We ran HISS on Be on Ga's site next to Mg on Ga's site in wurtzite GaN (P63mc) (net spin 1 μB at charge +1 and 0 μB at charge 0) (remark: one charge is never the lowest (negative U); the spin is unsure; such values missed their lab check) and found that its spectral width of the emission at T = 0 K (e⁻ capture, initial q = +1) is 0.60 eV.

We ran DD-r2SCAN on Rh_Ti in rutile (TiO2) (total magnetic moment 1 μB for q = 0 and 0 μB for q = -1) (remark: depends on the cell's size; the host also self-traps holes; such values missed their lab check) and found that its luminescence band width at 0 K for capture of a hole by the defect with charge -1 is 0.46 eV.

When a complex of a substitutional vanadium impurity at the silicon site and a silicon monovacancy in 4H-SiC (first defect on the hexagonal (h) and second on the cubic (k) Si site, net magnetic moment 2 μB when the charge is -1 and 1 μB when it is -2) is calculated with DD-r2SCAN (remark: the spin is unsure; a lower electronic state was found; such values missed their lab check), the spectral width of the emission at T = 0 K (e⁻ capture, initial q = -1) is 0.39 eV and the luminescence band width at 0 K for capture of a hole by the defect with charge -2 is 0.35 eV.

We ran HISS on the (Ti_Hf–N_i) defect complex in monoclinic HfO2 (net magnetization 0 μB (q = +3), 1 μB (q = +2), metastable geometry for q = +2) (remark: it has rearranged away from the named sites; such values missed their lab check) and found that its spectral width of the emission at T = 0 K (e⁻ capture, initial q = +3) is 0.61 eV.

When the (H_i–O_i) defect complex in monoclinic Ga2O3 (net magnetization 1 μB (q = 0), 0 μB (q = -1), metastable geometry for q = -1) is calculated with HISS (remark: one charge is never the lowest (negative U); the host also self-traps holes; such values missed their lab check), the luminescence band width at 0 K for capture of a hole by the defect with charge -1 is 0.54 eV.

When Rh_Mg in cubic MgO (Fm-3m) (total magnetic moment 1 μB for q = +2 and 0 μB for q = +1) is calculated with HISS (remark: such values missed their lab check), the spectral width of the emission at T = 0 K (e⁻ capture, initial q = +2) is 0.72 eV.

When the (Ta_Hf–H_i) defect complex in ordered Hf0.5Zr0.5O2 (Pc) (net magnetization 0 μB (q = 0), 1 μB (q = -1), metastable geometry for q = -1) is calculated with r2SCAN meta-GGA (remark: the host also self-traps holes; such values missed their lab check), the luminescence band width at 0 K for capture of a hole by the defect with charge -1 is 0.51 eV.

When the (Al_Si–Cr_i) defect complex in Si-I (total magnetic moment 4 μB for q = +1 and 5 μB for q = 0) is calculated with r2SCAN meta-GGA (remark: such values missed their lab check), the spectral width of the emission at T = 0 K (e⁻ capture, initial q = +1) is 0.09 eV and the luminescence band width at 0 K for capture of a hole by the defect with charge 0 is 0.06 eV.

When the (Ge_Si–H_i) defect complex in β-Si3N4 (net magnetization 1 μB (q = -2), 0 μB (q = -3), metastable geometry for q = -3) is calculated with HISS (remark: it has rearranged away from the named sites; one charge is never the lowest (negative U); the pair isn't bound at some charges; such values missed their lab check), the luminescence band width at 0 K for capture of a hole by the defect with charge -3 is 0.61 eV.

When Sn on Zn's site in ZnTe (F-43m) (net spin 1 μB at charge +1 and 0 μB at charge 0) is calculated with DD-r2SCAN (remark: such values missed their lab check), the spectral width of the emission at T = 0 K (e⁻ capture, initial q = +1) is 0.15 eV and the luminescence band width at 0 K for capture of a hole by the defect with charge 0 is 0.14 eV.

We ran DD-r2SCAN on N_O in rhombohedral LaAlO3 (R-3c) (total magnetic moment 2 μB for q = +1 and 1 μB for q = 0) (remark: one charge is never the lowest (negative U); the spin is unsure; such values missed their lab check) and found that its luminescence band width at 0 K for capture of a hole by the defect with charge 0 is 0.50 eV.

We ran DD-r2SCAN on Sn_Zr in monoclinic ZrO2 (P21/c) (total magnetic moment 0 μB for q = 0 and 1 μB for q = -1) (remark: one charge is never the lowest (negative U); the host also self-traps holes; such values missed their lab check) and found that its luminescence band width at 0 K for capture of a hole by the defect with charge -1 is 0.64 eV.